Computed values

N5Nb4 (I4/m), phosphorus substitutional on nitrogen (5-fold site), 1 in 20; DFT-PBEsol; energy of substitution: 2.9 eV